[PBEsol] Pca2₁ Hf₀.₅Zr₀.₅O₂ with 6.25% Al on cation sites, compensated by vacancies on 1.56% of O sites, (001) epitaxial film, biaxial strain of +2%, alloy modelled by one Hf₁₅Zr₁₅Al₂O₆₃ SQS, spatially uniform switching via a tetragonal structure (remark: not checked against measurements; the tetragonal structure is distorted): polarisation switching barrier = 29.0 meV per formula unit, energy of the polarization-reversed state with respect to the starting state, for a fixed dopant arrangement = 27.4 meV per formula unit, switched charge density along c divided by two (P_s) = 36.7 μC/cm²
[r²SCAN] Ge-doped Pca21 ZrO₂, 12.5% of cation sites, with (100)-layered dopants occupying adjacent cation planes in sequence, stress-free Zr₂₈Ge₄O₆₄ supercell, uniform polarization switching through the Pbcm phase, oxygen passing through the cation planes (remark: not checked against measurements): polarisation switching barrier = 185.1 meV per formula unit, energy of the polarization-reversed state with respect to the starting state, for a fixed dopant arrangement = 1.2 meV per formula unit, switched charge density along c divided by two (P_s) = 85.8 μC/cm²
[HSE06 on r²SCAN+rVV10 geometries] wurtzite AlN containing 8.33 at.% scandium relative to total cations, (0001) epitaxial film, -3% biaxial strain, alloy modeled by one Al₄₄Sc₄N₄₈ SQS, polarization reversal of 48 formula units along the lowest path found without constraints (remark: not checked against measurements): polarisation switching barrier = 86.5 meV per formula unit
[r²SCAN+rVV10] o-HfO₂:Zr (Pca2₁, 50% of cations) with the dopants filling successive neighbouring cation planes stacked along [010], stress-free Hf₁₆Zr₁₆O₆₄ supercell, uniform polarization switching through the Pbcm phase, oxygen passing through the cation planes (remark: not checked against measurements): polarisation switching barrier = 149.3 meV per formula unit, energy of the polarization-reversed state with respect to the starting state, for a fixed dopant arrangement = 0.0 meV per formula unit, switched charge density along c divided by two (P_s) = 67.5 μC/cm²
[PBEsol] Pca2₁ HfO₂ with 3.12% Ba on cation sites, compensated by vacancies on 1.56% of O sites, (001) thin film, in-plane biaxial strain 0%, one Hf₃₁BaO₆₃ quasirandom supercell, homogeneous ferroelectric switching along the polar/spacer layer-exchange path (remark: not checked against measurements): polarisation switching barrier = 51.5 meV per formula unit, energy of the polarization-reversed state with respect to the starting state, for a fixed dopant arrangement = 27.6 meV per formula unit, switched charge density along c divided by two (P_s) = 49.5 μC/cm²
[r²SCAN] wurtzite Al₀.₆₇Sc₀.₃₃N containing 16.7 at.% boron relative to total cations, biaxially strained (+1%) (0001) film, single Al₂₄Sc₁₆B₈N₄₈ SQS, coherent polarization reversal through the layered hexagonal phase (remark: not checked against measurements): polarisation switching barrier = 229.1 meV per formula unit, energy of the polarization-reversed state with respect to the starting state, for a fixed dopant arrangement = 61.3 meV per formula unit
[PBEsol] Ce-doped polar orthorhombic ZrO₂ (Pca2₁) with Ce on 6.25% of cation sites, (001) epitaxial film, biaxial strain of -3%, alloy modelled by one Zr₃₀Ce₂O₆₄ SQS, spatially uniform switching via a tetragonal structure (remark: not checked against measurements): polarisation switching barrier = 31.0 meV per formula unit, energy of the polarization-reversed state with respect to the starting state, for a fixed dopant arrangement = 2.7 meV per formula unit, switched charge density along c divided by two (P_s) = 60.5 μC/cm²
[HSE06 on r²SCAN+rVV10 geometries] wurtzite AlN containing 41.7 at.% gadolinium relative to total cations, cell relaxed to zero stress, single Al₂₈Gd₂₀N₄₈ SQS, lowest-energy polarization inversion path found with no imposed uniformity, 48 f.u. (remark: not checked against measurements): polarisation switching barrier = 22.6 meV per formula unit